Relaxed structures from a DFT study of W (Pm-3n); A15 structure, in shear on (001) along [010]

They can include metastable forms, forms that only their symmetry keeps from distorting, and reference structures, such as a clean host or a free molecule. Many lattices were held, and may come from another functional.

The crystal (W), relaxed in r2SCAN with its shear strain held at 1.4% and its other strains free:
{"group": "Cccm", "cell": {"a": 7.093, "b": 7.193, "c": 5.051}, "sites": [["W", "4b", 0, 0.5, 0.25], ["W", "4e", 0.25, 0.25, 0], ["W", "8l", 0.1248, 0.1252, 0.5]]}

The crystal (W), relaxed in r2SCAN with its shear strain held at 3.5% and its other strains free:
{"group": "P2/m", "cell": {"a": 5.052, "b": 5.05, "c": 5.055, "beta": 92.0}, "sites": [["W", "1a", 0, 0, 0], ["W", "1h", 0.5, 0.5, 0.5], ["W", "2k", 0, 0.25, 0.5], ["W", "2m", 0.4992, 0, 0.25], ["W", "2n", 0.25, 0.5, 0.0008]]}

The crystal (W), relaxed in r2SCAN with its shear strain held at 7% and its other strains free:
{"group": "P2/m", "cell": {"a": 5.056, "b": 5.047, "c": 5.068, "beta": 94.0}, "sites": [["W", "1a", 0, 0, 0], ["W", "1h", 0.5, 0.5, 0.5], ["W", "2k", 0, 0.25, 0.5], ["W", "2m", 0.4989, 0, 0.25], ["W", "2n", 0.25, 0.5, 0.0011]]}

The crystal (W), relaxed in r2SCAN with its shear strain held at 10.5% and its other strains free:
{"group": "P2/m", "cell": {"a": 5.063, "b": 5.043, "c": 5.09, "beta": 95.98}, "sites": [["W", "1a", 0, 0, 0], ["W", "1h", 0.5, 0.5, 0.5], ["W", "2k", 0, 0.25, 0.5], ["W", "2m", 0.499, 0, 0.25], ["W", "2n", 0.25, 0.5, 0.001]]}

The crystal (W), relaxed in r2SCAN with its shear strain held at 14% and its other strains free:
{"group": "P2/m", "cell": {"a": 5.072, "b": 5.036, "c": 5.12, "beta": 97.94}, "sites": [["W", "1a", 0, 0, 0], ["W", "1h", 0.5, 0.5, 0.5], ["W", "2k", 0, 0.2499, 0.5], ["W", "2m", 0.4996, 0, 0.2502], ["W", "2n", 0.2499, 0.5, 0.0005]]}

The crystal (W), relaxed in r2SCAN with its shear strain held at 17.5% and its other strains free:
{"group": "P2/m", "cell": {"a": 5.082, "b": 5.029, "c": 5.159, "beta": 99.87}, "sites": [["W", "1a", 0, 0, 0], ["W", "1h", 0.5, 0.5, 0.5], ["W", "2k", 0, 0.2499, 0.5], ["W", "2m", 0.4992, 0, 0.7496], ["W", "2n", 0.2497, 0.5, 0.9995]]}

The crystal (W), relaxed in r2SCAN with its shear strain held at 21% and its other strains free:
{"group": "P2/m", "cell": {"a": 5.094, "b": 5.019, "c": 5.205, "beta": 101.76}, "sites": [["W", "1a", 0, 0, 0], ["W", "1h", 0.5, 0.5, 0.5], ["W", "2k", 0, 0.2498, 0.5], ["W", "2m", 0.4974, 0, 0.7492], ["W", "2n", 0.2495, 0.5, 0.9978]]}

The crystal (W), relaxed in r2SCAN with its shear strain held at 24.5% and its other strains free:
{"group": "P2/m", "cell": {"a": 5.109, "b": 5.01, "c": 5.257, "beta": 103.61}, "sites": [["W", "1a", 0, 0, 0], ["W", "1h", 0.5, 0.5, 0.5], ["W", "2k", 0, 0.2499, 0.5], ["W", "2m", 0.4953, 0, 0.749], ["W", "2n", 0.2495, 0.5, 0.9955]]}

The crystal (W), relaxed in r2SCAN with its shear strain held at 31.5% and its other strains free:
{"group": "P2/m", "cell": {"a": 5.151, "b": 4.992, "c": 5.367, "beta": 107.24}, "sites": [["W", "1a", 0, 0, 0], ["W", "1h", 0.5, 0.5, 0.5], ["W", "2k", 0, 0.2506, 0.5], ["W", "2m", 0.4895, 0, 0.7499], ["W", "2n", 0.2496, 0.5, 0.9886]]}

The crystal (W), relaxed in r2SCAN with its shear strain held at 35% and its other strains free:
{"group": "P2/m", "cell": {"a": 5.174, "b": 4.986, "c": 5.428, "beta": 109.01}, "sites": [["W", "1a", 0, 0, 0], ["W", "1h", 0.5, 0.5, 0.5], ["W", "2k", 0, 0.2514, 0.5], ["W", "2m", 0.4866, 0, 0.7502], ["W", "2n", 0.2491, 0.5, 0.9852]]}

The crystal (W), relaxed in r2SCAN with its shear strain held at 38.5% and its other strains free:
{"group": "P2/m", "cell": {"a": 5.199, "b": 4.978, "c": 5.498, "beta": 110.71}, "sites": [["W", "1a", 0, 0, 0], ["W", "1h", 0.5, 0.5, 0.5], ["W", "2k", 0, 0.2525, 0.5], ["W", "2m", 0.4842, 0, 0.7505], ["W", "2n", 0.2484, 0.5, 0.9822]]}

The crystal (W), relaxed in r2SCAN with its shear strain held at 28% and its other strains free:
{"group": "P2/m", "cell": {"a": 5.129, "b": 5.0, "c": 5.31, "beta": 105.45}, "sites": [["W", "1a", 0, 0, 0], ["W", "1h", 0.5, 0.5, 0.5], ["W", "2k", 0, 0.2502, 0.5], ["W", "2m", 0.4927, 0, 0.7495], ["W", "2n", 0.2496, 0.5, 0.9922]]}

The crystal (W), relaxed in PBEsol with its shear strain held at 1.4% and its other strains free:
{"group": "Cccm", "cell": {"a": 7.067, "b": 7.166, "c": 5.032}, "sites": [["W", "4b", 0, 0.5, 0.25], ["W", "4e", 0.25, 0.25, 0], ["W", "8l", 0.1249, 0.1251, 0.5]]}

The crystal (W), relaxed in PBEsol with its shear strain held at 3.5% and its other strains free:
{"group": "P2/m", "cell": {"a": 5.033, "b": 5.031, "c": 5.036, "beta": 92.0}, "sites": [["W", "1a", 0, 0, 0], ["W", "1h", 0.5, 0.5, 0.5], ["W", "2k", 0, 0.25, 0.5], ["W", "2m", 0.4997, 0, 0.25], ["W", "2n", 0.25, 0.5, 0.0003]]}

The crystal (W), relaxed in PBEsol with its shear strain held at 7% and its other strains free:
{"group": "P2/m", "cell": {"a": 5.037, "b": 5.028, "c": 5.048, "beta": 94.0}, "sites": [["W", "1a", 0, 0, 0], ["W", "1h", 0.5, 0.5, 0.5], ["W", "2k", 0, 0.25, 0.5], ["W", "2m", 0.4996, 0, 0.25], ["W", "2n", 0.25, 0.5, 0.0004]]}

The crystal (W), relaxed in PBEsol with its shear strain held at 10.5% and its other strains free:
{"group": "P2/m", "cell": {"a": 5.043, "b": 5.023, "c": 5.069, "beta": 95.98}, "sites": [["W", "1a", 0, 0, 0], ["W", "1h", 0.5, 0.5, 0.5], ["W", "2k", 0, 0.25, 0.5], ["W", "2m", 0.4999, 0, 0.2501], ["W", "2n", 0.2499, 0.5, 0.0001]]}

The crystal (W), relaxed in PBEsol with its shear strain held at 14% and its other strains free:
{"group": "P2/m", "cell": {"a": 5.051, "b": 5.017, "c": 5.099, "beta": 97.94}, "sites": [["W", "1a", 0, 0, 0], ["W", "1h", 0.5, 0.5, 0.5], ["W", "2k", 0, 0.2499, 0.5], ["W", "2m", 0.4993, 0, 0.7497], ["W", "2n", 0.2498, 0.5, 0.9993]]}

The crystal (W), relaxed in PBEsol with its shear strain held at 17.5% and its other strains free:
{"group": "P2/m", "cell": {"a": 5.061, "b": 5.009, "c": 5.137, "beta": 99.87}, "sites": [["W", "1a", 0, 0, 0], ["W", "1h", 0.5, 0.5, 0.5], ["W", "2k", 0, 0.2499, 0.5], ["W", "2m", 0.4981, 0, 0.7494], ["W", "2n", 0.2496, 0.5, 0.9981]]}

The crystal (W), relaxed in PBEsol with its shear strain held at 21% and its other strains free:
{"group": "P2/m", "cell": {"a": 5.073, "b": 4.999, "c": 5.183, "beta": 101.76}, "sites": [["W", "1a", 0, 0, 0], ["W", "1h", 0.5, 0.5, 0.5], ["W", "2k", 0, 0.2498, 0.5], ["W", "2m", 0.4963, 0, 0.7492], ["W", "2n", 0.2494, 0.5, 0.9964]]}

The crystal (W), relaxed in PBEsol with its shear strain held at 24.5% and its other strains free:
{"group": "P2/m", "cell": {"a": 5.087, "b": 4.99, "c": 5.234, "beta": 103.62}, "sites": [["W", "1a", 0, 0, 0], ["W", "1h", 0.5, 0.5, 0.5], ["W", "2k", 0, 0.2498, 0.5], ["W", "2m", 0.4942, 0, 0.7491], ["W", "2n", 0.2494, 0.5, 0.9939]]}

The crystal (W), relaxed in PBEsol with its shear strain held at 28% and its other strains free:
{"group": "P2/m", "cell": {"a": 5.106, "b": 4.982, "c": 5.286, "beta": 105.46}, "sites": [["W", "1a", 0, 0, 0], ["W", "1h", 0.5, 0.5, 0.5], ["W", "2k", 0, 0.2501, 0.5], ["W", "2m", 0.4912, 0, 0.7496], ["W", "2n", 0.2495, 0.5, 0.9904]]}

The crystal (W), relaxed in PBEsol with its shear strain held at 31.5% and its other strains free:
{"group": "P2/m", "cell": {"a": 5.128, "b": 4.976, "c": 5.341, "beta": 107.26}, "sites": [["W", "1a", 0, 0, 0], ["W", "1h", 0.5, 0.5, 0.5], ["W", "2k", 0, 0.2506, 0.5], ["W", "2m", 0.4885, 0, 0.7501], ["W", "2n", 0.2494, 0.5, 0.987]]}

The crystal (W), relaxed in PBEsol with its shear strain held at 38.5% and its other strains free:
{"group": "P2/m", "cell": {"a": 5.175, "b": 4.965, "c": 5.47, "beta": 110.74}, "sites": [["W", "1a", 0, 0, 0], ["W", "1h", 0.5, 0.5, 0.5], ["W", "2k", 0, 0.2522, 0.5], ["W", "2m", 0.4841, 0, 0.7508], ["W", "2n", 0.2484, 0.5, 0.9816]]}

The crystal (W), relaxed in PBEsol with its shear strain held at 42% and its other strains free:
{"group": "P2/m", "cell": {"a": 5.198, "b": 4.956, "c": 5.549, "beta": 112.39}, "sites": [["W", "1a", 0, 0, 0], ["W", "1h", 0.5, 0.5, 0.5], ["W", "2k", 0, 0.2532, 0.5], ["W", "2m", 0.4819, 0, 0.7512], ["W", "2n", 0.2475, 0.5, 0.9799]]}

The crystal (W), relaxed in PBEsol with its shear strain held at 35% and its other strains free:
{"group": "P2/m", "cell": {"a": 5.15, "b": 4.97, "c": 5.403, "beta": 109.02}, "sites": [["W", "1a", 0, 0, 0], ["W", "1h", 0.5, 0.5, 0.5], ["W", "2k", 0, 0.2513, 0.5], ["W", "2m", 0.4861, 0, 0.7504], ["W", "2n", 0.249, 0.5, 0.9842]]}

The crystal (W), relaxed in RPBE with its shear strain held at 1.4% and its other strains free:
{"group": "Cccm", "cell": {"a": 7.16, "b": 7.261, "c": 5.098}, "sites": [["W", "4b", 0, 0.5, 0.25], ["W", "4e", 0.25, 0.25, 0], ["W", "8l", 0.1249, 0.1251, 0.5]]}

The crystal (W), relaxed in RPBE with its shear strain held at 3.5% and its other strains free:
{"group": "P2/m", "cell": {"a": 5.1, "b": 5.097, "c": 5.103, "beta": 92.0}, "sites": [["W", "1a", 0, 0, 0], ["W", "1h", 0.5, 0.5, 0.5], ["W", "2k", 0, 0.25, 0.5], ["W", "2m", 0.4995, 0, 0.25], ["W", "2n", 0.25, 0.5, 0.0005]]}

The crystal (W), relaxed in RPBE with its shear strain held at 7% and its other strains free:
{"group": "P2/m", "cell": {"a": 5.104, "b": 5.095, "c": 5.116, "beta": 94.0}, "sites": [["W", "1a", 0, 0, 0], ["W", "1h", 0.5, 0.5, 0.5], ["W", "2k", 0, 0.25, 0.5], ["W", "2m", 0.4993, 0, 0.25], ["W", "2n", 0.25, 0.5, 0.0007]]}

The crystal (W), relaxed in RPBE with its shear strain held at 10.5% and its other strains free:
{"group": "P2/m", "cell": {"a": 5.111, "b": 5.09, "c": 5.138, "beta": 95.98}, "sites": [["W", "1a", 0, 0, 0], ["W", "1h", 0.5, 0.5, 0.5], ["W", "2k", 0, 0.25, 0.5], ["W", "2m", 0.4996, 0, 0.2501], ["W", "2n", 0.25, 0.5, 0.0005]]}

The crystal (W), relaxed in RPBE with its shear strain held at 14% and its other strains free:
{"group": "P2/m", "cell": {"a": 5.119, "b": 5.084, "c": 5.169, "beta": 97.94}, "sites": [["W", "1a", 0, 0, 0], ["W", "1h", 0.5, 0.5, 0.5], ["W", "2k", 0, 0.2499, 0.5], ["W", "2m", 0.4998, 0, 0.7498], ["W", "2n", 0.2498, 0.5, 0.9999]]}

The crystal (W), relaxed in RPBE with its shear strain held at 17.5% and its other strains free:
{"group": "P2/m", "cell": {"a": 5.13, "b": 5.076, "c": 5.208, "beta": 99.86}, "sites": [["W", "1a", 0, 0, 0], ["W", "1h", 0.5, 0.5, 0.5], ["W", "2k", 0, 0.2499, 0.5], ["W", "2m", 0.4985, 0, 0.7495], ["W", "2n", 0.2496, 0.5, 0.9987]]}

The crystal (W), relaxed in RPBE with its shear strain held at 21% and its other strains free:
{"group": "P2/m", "cell": {"a": 5.143, "b": 5.066, "c": 5.255, "beta": 101.75}, "sites": [["W", "1a", 0, 0, 0], ["W", "1h", 0.5, 0.5, 0.5], ["W", "2k", 0, 0.2498, 0.5], ["W", "2m", 0.4968, 0, 0.7491], ["W", "2n", 0.2494, 0.5, 0.997]]}

The crystal (W), relaxed in RPBE with its shear strain held at 24.5% and its other strains free:
{"group": "P2/m", "cell": {"a": 5.158, "b": 5.056, "c": 5.308, "beta": 103.61}, "sites": [["W", "1a", 0, 0, 0], ["W", "1h", 0.5, 0.5, 0.5], ["W", "2k", 0, 0.2499, 0.5], ["W", "2m", 0.4945, 0, 0.749], ["W", "2n", 0.2494, 0.5, 0.9946]]}

The crystal (W), relaxed in RPBE with its shear strain held at 31.5% and its other strains free:
{"group": "P2/m", "cell": {"a": 5.2, "b": 5.041, "c": 5.42, "beta": 107.24}, "sites": [["W", "1a", 0, 0, 0], ["W", "1h", 0.5, 0.5, 0.5], ["W", "2k", 0, 0.2506, 0.5], ["W", "2m", 0.4887, 0, 0.75], ["W", "2n", 0.2494, 0.5, 0.9875]]}

The crystal (W), relaxed in RPBE with its shear strain held at 35% and its other strains free:
{"group": "P2/m", "cell": {"a": 5.224, "b": 5.035, "c": 5.482, "beta": 108.99}, "sites": [["W", "1a", 0, 0, 0], ["W", "1h", 0.5, 0.5, 0.5], ["W", "2k", 0, 0.2514, 0.5], ["W", "2m", 0.486, 0, 0.7503], ["W", "2n", 0.249, 0.5, 0.9844]]}

The crystal (W), relaxed in RPBE with its shear strain held at 38.5% and its other strains free:
{"group": "P2/m", "cell": {"a": 5.249, "b": 5.03, "c": 5.552, "beta": 110.7}, "sites": [["W", "1a", 0, 0, 0], ["W", "1h", 0.5, 0.5, 0.5], ["W", "2k", 0, 0.2525, 0.5], ["W", "2m", 0.4837, 0, 0.7506], ["W", "2n", 0.2483, 0.5, 0.9814]]}

The crystal (W), relaxed in RPBE with its shear strain held at 42% and its other strains free:
{"group": "P2/m", "cell": {"a": 5.273, "b": 5.022, "c": 5.632, "beta": 112.34}, "sites": [["W", "1a", 0, 0, 0], ["W", "1h", 0.5, 0.5, 0.5], ["W", "2k", 0, 0.2534, 0.5], ["W", "2m", 0.4813, 0, 0.751], ["W", "2n", 0.2473, 0.5, 0.9794]]}

The crystal (W), relaxed in RPBE with its shear strain held at 28% and its other strains free:
{"group": "P2/m", "cell": {"a": 5.178, "b": 5.048, "c": 5.361, "beta": 105.44}, "sites": [["W", "1a", 0, 0, 0], ["W", "1h", 0.5, 0.5, 0.5], ["W", "2k", 0, 0.2502, 0.5], ["W", "2m", 0.4916, 0, 0.7495], ["W", "2n", 0.2495, 0.5, 0.9912]]}
